Computed values

## sapphire (aluminum oxide), C–vacancy complex (C_Al–V_O), M_tot = 0 μ_B at q = +1, M_tot = 1 μ_B at q = 0, metastable state at q = +1
hybrid DFT (HSE06) results
remark: it has rearranged away from the named sites; one charge is never the lowest (negative U); such values missed their lab check
FWHM at 0 K of the luminescence from electron capture by a centre of charge +1: 0.86 eV
free-to-bound emission linewidth at 0 K (hole capture in charge state 0): 0.82 eV

## HZO [Pc], Sc–vacancy complex (Sc_Hf–V_O), at an O site coordinated by 2 Hf and 1 Zr (mean distance 2.11 Å), magnetic moment 0 μB in charge state +1 and 1 μB in charge state 0
hybrid DFT (HSE06) results
remark: the host also self-traps holes; such values missed their lab check
free-to-bound emission linewidth at 0 K (hole capture in charge state 0): 0.52 eV

## diamond cubic silicon, C–N complex (C_Si–N_Si), M_tot = 1 μ_B at q = 0, M_tot = 0 μ_B at q = -1
DFT (r2SCAN) results
remark: such values missed their lab check
FWHM at 0 K of the luminescence from electron capture by a centre of charge 0: 0.13 eV
free-to-bound emission linewidth at 0 K (hole capture in charge state -1): 0.12 eV

## 4H-SiC [P63mc], Al on Si's site next to Si on C's site, on the quasi-cubic site of C and the quasi-cubic site of Si, net spin 0 μB at charge +1 and 1 μB at charge 0
HISS results
remark: such values missed their lab check
FWHM at 0 K of the luminescence from electron capture by a centre of charge +1: 0.39 eV

## monoclinic HfO2 [P21/c], In on Hf's site next to interstitial H, net spin 0 μB at charge 0 and 1 μB at charge -1
HISS results
remark: one charge is never the lowest (negative U); the host also self-traps holes; such values missed their lab check
free-to-bound emission linewidth at 0 K (hole capture in charge state -1): 0.56 eV